Crystal & Functional & Remark & Result \\
\hline
amorphous GeSbSe (atomic ratio Ge:Sb:Se = 45:18:37) & r²SCAN+rVV10 & a learned potential made the glass & vibrational specific heat (harmonic, T = 100 K) 0.210 J/g·K; vibrational specific heat (harmonic, T = 150 K) 0.250 J/g·K; vibrational specific heat (harmonic, T = 200 K) 0.268 J/g·K; vibrational specific heat (harmonic, T = 250 K) 0.278 J/g·K; vibrational specific heat (harmonic, T = 300 K) 0.284 J/g·K; vibrational specific heat (harmonic, T = 400 K) 0.290 J/g·K \\
amorphous Si13.1Sr9Ti8.3Al7.1O62.5 & r²SCAN+rVV10 & a learned potential made the glass & vibrational specific heat (harmonic, T = 500 K) 0.761 J/g·K; vibrational specific heat (harmonic, T = 600 K) 0.798 J/g·K \\
amorphous Ge31S36Se33 & r²SCAN+rVV10 & a learned potential made the glass & vibrational specific heat (harmonic, T = 500 K) 0.400 J/g·K; vibrational specific heat (harmonic, T = 600 K) 0.404 J/g·K \\
amorphous Si27.3Zr9.1Ba5O19.9N38.7 & r²SCAN+rVV10 & a learned potential made the glass & vibrational specific heat (harmonic, T = 500 K) 0.646 J/g·K; vibrational specific heat (harmonic, T = 600 K) 0.684 J/g·K \\
amorphous Al24.2Hf11.3Si4.8O41.8N17.9 & r²SCAN+rVV10 & a learned potential made the glass & vibrational specific heat (harmonic, T = 500 K) 0.565 J/g·K; vibrational specific heat (harmonic, T = 600 K) 0.593 J/g·K \\
amorphous Ge2As3Sb2Te3 & r²SCAN+rVV10 & a learned potential made the glass & vibrational specific heat (harmonic, T = 500 K) 0.247 J/g·K; vibrational specific heat (harmonic, T = 600 K) 0.248 J/g·K \\
amorphous Ge35Ga18Te26Se21 & r²SCAN+rVV10 & a learned potential made the glass & vibrational specific heat (harmonic, T = 500 K) 0.280 J/g·K; vibrational specific heat (harmonic, T = 600 K) 0.281 J/g·K \\
amorphous ZrNbTa (atomic ratio Zr:Nb:Ta = 50:29:21) & DFT-r2SCAN & a learned potential made the glass; some cells are partly ordered & vibrational specific heat (harmonic, T = 100 K) 0.167 J/g·K; vibrational specific heat (harmonic, T = 150 K) 0.196 J/g·K; vibrational specific heat (harmonic, T = 200 K) 0.208 J/g·K; vibrational specific heat (harmonic, T = 250 K) 0.214 J/g·K; vibrational specific heat (harmonic, T = 300 K) 0.217 J/g·K; vibrational specific heat (harmonic, T = 400 K) 0.221 J/g·K \\